DFT results

Cleavage through a sheet of As on Cu sites in the (100) plane of Cu [Fm-3m] (3.92 As per nm² or 1 per 4 primitive cells of the plane, neutral cell, cut between atomic planes 1.79 Å apart) was studied in r²SCAN, where its tensile stress across the cleavage plane when rigidly opened by 0.25 Å equals 14.7 GPa, its tensile stress across the cleavage plane when rigidly opened by 0.45 Å equals 18.4 GPa, its tensile stress across the cleavage plane when rigidly opened by 0.54 Å equals 18.8 GPa, its tensile stress across the cleavage plane when rigidly opened by 0.65 Å equals 18.4 GPa, its tensile stress across the cleavage plane when rigidly opened by 0.9 Å equals 16.0 GPa and its tensile stress across the cleavage plane when rigidly opened by 1.4 Å equals 9.88 GPa. Cleavage on the (311) plane of CeO2 [Fm-3m] (fluorite-type structure, cut between atomic planes 0.82 Å apart, with O outermost on both sides) was studied in r²SCAN, where its tensile stress across the cleavage plane when rigidly opened by 0.15 Å equals 15.9 GPa, its tensile stress across the cleavage plane when rigidly opened by 0.3 Å equals 25.3 GPa, its tensile stress across the cleavage plane when rigidly opened by 0.45 Å equals 30.1 GPa, its tensile stress across the cleavage plane when rigidly opened by 0.6 Å equals 31.7 GPa, its tensile stress across the cleavage plane when rigidly opened by 0.64 Å equals 31.8 GPa and its tensile stress across the cleavage plane when rigidly opened by 0.8 Å equals 30.9 GPa. Within r²SCAN, (10$\bar{1}$0) cleavage with Mn replacing Al atoms at the fracture plane in aluminum nitride [P6$_3$mc] (wurtzite phase, Mn areal density 1.62 nm⁻², i.e. 1 per 4 in-plane primitive cells, no net charge, cleavage between atomic layers separated by 1.79 Å, mixed Al/N termination on each side) is found to have a tensile stress across the cleavage plane when rigidly opened by 0.25 Å of 35.7 GPa, a tensile stress across the cleavage plane when rigidly opened by 0.45 Å of 41.7 GPa, a tensile stress across the cleavage plane when rigidly opened by 0.65 Å of 39.5 GPa, a tensile stress across the cleavage plane when rigidly opened by 0.9 Å of 32.6 GPa, a tensile stress across the cleavage plane when rigidly opened by 1.4 Å of 18.2 GPa and a tensile stress across the cleavage plane when rigidly opened by 2.2 Å of 5.84 GPa. Within r²SCAN, decohesion at a (10$\bar{1}$0) layer of interstitial oxygen atoms in tantalum mononitride [P$\bar{6}$m2] (WC structure type, 2.95 O/nm² = 1 per 4 primitive 2D cells, no net cell charge, interplanar spacing at the cut 1.70 Å, terminations N and Ta on the two faces) (remark: r2SCAN probably overstates the clean faces' magnetism) is found to have a tensile stress across the cleavage plane when rigidly opened by 0.25 Å of 44.4 GPa, a tensile stress across the cleavage plane when rigidly opened by 0.45 Å of 51.9 GPa, a tensile stress across the cleavage plane when rigidly opened by 0.65 Å of 48.4 GPa, a tensile stress across the cleavage plane when rigidly opened by 0.9 Å of 36.7 GPa, a tensile stress across the cleavage plane when rigidly opened by 1.4 Å of 11.1 GPa and a tensile stress across the cleavage plane when rigidly opened by 2.2 Å of 2.98 GPa. Within r²SCAN, cleavage on the (10-11) plane of Sc [P63/mmc] (cut between atomic planes 2.10 Å apart) (remark: a lower, probably false magnetic state was set aside) is found to have a tensile stress across the cleavage plane when rigidly opened by 1.05 Å of 11.5 GPa, a tensile stress across the cleavage plane when rigidly opened by 1.4 Å of 10.4 GPa, a tensile stress across the cleavage plane when rigidly opened by 1.9 Å of 8.07 GPa, a tensile stress across the cleavage plane when rigidly opened by 2.6 Å of 4.94 GPa and a tensile stress across the cleavage plane when rigidly opened by 3.6 Å of 1.94 GPa. (111) cleavage with Ga replacing Si atoms at the fracture plane in cobalt disilicide [Fm$\bar{3}$m] (C1 fluorite type, Ga density 2.05 nm⁻² (1/4 planar primitive cells), cell kept neutral, split between atomic planes 1.53 Å apart, Si as the outermost layer on each side) was studied in r²SCAN, where its tensile stress across the cleavage plane when rigidly opened by 0.25 Å equals 25.5 GPa, its tensile stress across the cleavage plane when rigidly opened by 0.45 Å equals 28.8 GPa, its tensile stress across the cleavage plane when rigidly opened by 0.65 Å equals 26.0 GPa, its tensile stress across the cleavage plane when rigidly opened by 0.9 Å equals 20.6 GPa, its tensile stress across the cleavage plane when rigidly opened by 1.4 Å equals 8.81 GPa and its tensile stress across the cleavage plane when rigidly opened by 2.2 Å equals 2.50 GPa. Within r²SCAN, (100) cleavage with Ge replacing Mo atoms at the fracture plane in molybdenum [Im$\bar{3}$m] (germanium sheet concentration 2.52/nm², equivalent to 1 in every 4 primitive planar cells, neutral supercell, split at an interlayer distance of 1.58 Å) (remark: r2SCAN probably overstates the clean faces' magnetism) is found to have a tensile stress across the cleavage plane when rigidly opened by 0.25 Å of 28.9 GPa, a tensile stress across the cleavage plane when rigidly opened by 0.45 Å of 37.5 GPa, a tensile stress across the cleavage plane when rigidly opened by 0.61 Å of 39.1 GPa, a tensile stress across the cleavage plane when rigidly opened by 0.65 Å of 39.0 GPa, a tensile stress across the cleavage plane when rigidly opened by 0.9 Å of 35.8 GPa and a tensile stress across the cleavage plane when rigidly opened by 1.4 Å of 24.7 GPa. Cleavage on the (001) plane of BaTiO3 [P4mm] (tetragonal perovskite structure, cut between atomic planes 1.97 Å apart, with O outermost on one side and Ba on the other) was studied in r²SCAN (remark: in r2SCAN the structure is unstable, or nearly so, even before it's strained), where its tensile stress across the cleavage plane when rigidly opened by 0.15 Å equals 7.18 GPa, its tensile stress across the cleavage plane when rigidly opened by 0.3 Å equals 11.1 GPa, its tensile stress across the cleavage plane when rigidly opened by 0.45 Å equals 12.8 GPa, its tensile stress across the cleavage plane when rigidly opened by 0.6 Å equals 13.3 GPa, its tensile stress across the cleavage plane when rigidly opened by 0.8 Å equals 12.9 GPa and its tensile stress across the cleavage plane when rigidly opened by 1.05 Å equals 11.6 GPa. (111) cleavage with Zn replacing Ir atoms at the fracture plane in iridium [Fm$\bar{3}$m] (zinc sheet concentration 3.91/nm², equivalent to 1 in every 4 primitive planar cells, neutral supercell, split at an interlayer distance of 2.22 Å) was studied in r²SCAN, where its tensile stress across the cleavage plane when rigidly opened by 0.25 Å equals 34.5 GPa, its tensile stress across the cleavage plane when rigidly opened by 0.45 Å equals 40.1 GPa, its tensile stress across the cleavage plane when rigidly opened by 0.65 Å equals 37.3 GPa, its tensile stress across the cleavage plane when rigidly opened by 0.9 Å equals 29.7 GPa, its tensile stress across the cleavage plane when rigidly opened by 1.4 Å equals 15.3 GPa and its tensile stress across the cleavage plane when rigidly opened by 2.2 Å equals 4.54 GPa. Mode I cleavage on (211) in titanium monocarbide [Fm$\bar{3}$m] (split-plane cleavage, with C as the outermost species on one fracture face and Ti on the other) was studied in r²SCAN (remark: r2SCAN probably overstates the clean faces' magnetism; this cut was chosen for its relaxed work, and a flat one may break fewer bonds), where its tensile stress across the cleavage plane when rigidly opened by 1.05 Å equals 55.9 GPa, its tensile stress across the cleavage plane when rigidly opened by 1.4 Å equals 41.7 GPa, its tensile stress across the cleavage plane when rigidly opened by 1.9 Å equals 21.9 GPa, its tensile stress across the cleavage plane when rigidly opened by 2.6 Å equals 6.76 GPa and its tensile stress across the cleavage plane when rigidly opened by 3.6 Å equals 1.78 GPa. Within GGA-PBEsol, (0001) cleavage with Au replacing Co atoms at the fracture plane in cobalt [P6$_3$/mmc] (gold sheet concentration 4.78/nm², equivalent to 1 in every 4 primitive planar cells, neutral supercell, split at an interlayer distance of 1.98 Å) is found to have a tensile stress across the cleavage plane when rigidly opened by 2.2 Å of 4.68 GPa.